DFT results

Crystal; System; Functional; Remark; Result
the reaction MoOBr4* → MoBr4* + O* on Si-terminated tetragonal MoSi2(112); -; r2SCAN+rVV10//rev-vdW-DF2; "the same calculation in rev-vdW-DF2 missed its lab check; the surface itself rearranges; a lower path, on which other bonds change too, may exist; only an estimate, as no saddle converged"; E_a from the adsorbed reactant 0.31 eV
bond scission of adsorbed CHCHCHCHCHCH that gives CHCHCHCHCHC* and H* on rhodium (111); -; optB88-vdW//rev-vdW-DF2; the same calculation in rev-vdW-DF2 missed its lab check; E_a from the adsorbed reactant 0.51 eV
δ-Ni2Si(100) (axes b < a < c), Ni-terminated: cyclo[CH(SiH3)CHCHCHCH]* → cyclo[CH(SiH2)CHCHCHCH]* + H*; -; RPBE//rev-vdW-DF2; it probably has a faster way to split; "E_a from the adsorbed reactant 0.03 eV; transition-state energy referenced to the vapor-phase reactant -1.55 eV"
the reaction SiH2OC(CH3)(CHC(CH3)(O))* → SiHOC(CH3)(CHC(CH3)(O))* + H* on Ni/Si-terminated NiSi(111); -; RPBE//rev-vdW-DF2; the barrier may be too low, as DFT didn't follow the whole path; E_a from the adsorbed reactant 0.38 eV
Al–CH3CH(CH2)CH3 bond cleavage, Al(CH3CH(CH2)CH3)* → Al* + CH3CH(CH2)CH3*, on Al/Rh-terminated RhAl (110); -; r2SCAN+rVV10//rev-vdW-DF2; the same calculation in rev-vdW-DF2 missed its lab check; E_a from the adsorbed reactant 1.47 eV
the reaction Al(CH3)3* → Al(CH3)2* + CH3* on Al/Ni-terminated NiAl(110) precovered with 1.2 acac per nm²; 1.64 nm² cell, acac: acetylacetonate; RPBE//rev-vdW-DF2; the reactant is unbound in this method, so this means little; E_a from the adsorbed reactant 0.10 eV
the reaction CH3OH* → CH2OH* + H* on Ni(111); -; r2SCAN+rVV10//rev-vdW-DF2; the same calculation in rev-vdW-DF2 missed its lab check; "E_a from the adsorbed reactant 0.98 eV; transition-state energy referenced to the vapor-phase reactant 0.24 eV"
the reaction Al(iPr-amd)Cl* → AlCl* + iPr-amd* on Al/Co-terminated CoAl(110); iPr-amd: N,N'-diisopropylacetamidinate; r2SCAN+rVV10//rev-vdW-DF2; "the same calculation in rev-vdW-DF2 missed its lab check; the program warned about an electronic state; the slab's lower magnetic state isn't used"; E_a from the adsorbed reactant 0.83 eV
bond scission of adsorbed CHCHCCH that gives CHCCHC* and H* on ruthenium (10-15); -; r2SCAN+rVV10//rev-vdW-DF2; the same calculation in rev-vdW-DF2 missed its lab check; E_a from the adsorbed reactant 0.36 eV
reaction Ti(N(CH3)2)N* → Ti(N(CH3)2)* + N* on N/Ti-terminated TiN(100); -; optB88-vdW//rev-vdW-DF2; the same calculation in rev-vdW-DF2 missed its lab check; E_a from the adsorbed reactant 3.30 eV
formation of cyclo[CCH(O)CHCHCHCH]* and H* from cyclo[CCH(O)CHCH2CHCH]* on the Ir(211) facet; -; RPBE//rev-vdW-DF2; -; E_a from the adsorbed reactant 0.65 eV
the reaction Mo(NH3)Cl5* → MoCl5* + NH3* on Mo/N-terminated β-Mo2N(001); -; RPBE//rev-vdW-DF2; only an estimate, as no saddle converged; E_a from the adsorbed reactant 0.67 eV
bond scission of adsorbed CH3NH2 that gives CH3NH* and H* on molybdenum (111); -; r2SCAN+rVV10//rev-vdW-DF2; the same calculation in rev-vdW-DF2 missed its lab check; "E_a from the adsorbed reactant 0.78 eV; transition-state energy referenced to the vapor-phase reactant -0.60 eV"
the reaction AlH3I* → AlH2I* + H* on Al-terminated Al3Ta(110); -; r2SCAN+rVV10//rev-vdW-DF2; the same calculation in rev-vdW-DF2 missed its lab check; E_a from the adsorbed reactant 0.24 eV
surface dissociation step SiClF* + * → SiCl* + F* on Co/Si-terminated CoSi(100); -; RPBE//rev-vdW-DF2; -; E_a from the adsorbed reactant 0.60 eV
SiFN(CH3)2* -> SiN(CH3)2* + F* on PtSi(011) with Si termination, in the b < a < c setting; -; RPBE//rev-vdW-DF2; -; E_a from the adsorbed reactant 0.87 eV